Cu2ScGaO4 (copper scandium gallium oxide) in P-3m1, trigonal, Ga-site Ti, 1 in 4 by vdW-DF-cx (remark: doubtful: the moment doesn't fit the electron count, so bands are partly filled on this k-mesh) -> total magnetic moment per cell 0.852 Bohr magnetons, largest atomic spin magnetic moment 0.661 Bohr magnetons
GeSc2S4 in I-4m2, tetragonal by MACE-MPA-0 (machine-learned potential) -> highest Gamma-point phonon wavenumber of the calculated cell 282.8 cm^-1
YLaP2O8 in I-4m2, tetragonal, P-site Ge (site 1 of 2), 25% Ge by PBEsol (remark: doubtful: the moment doesn't fit the electron count, so bands are partly filled on this k-mesh) -> calculated width of the largest electronic gap close to E_F 4.942 eV, calculated E_LUMO − E_HOMO 0.000 eV
TiTaAlC (titanium tantalum aluminum carbide) in P-3m1, trigonal by r2SCAN+SOC -> density of states within about 0.4 eV of the Fermi energy 0.299 states/eV per atom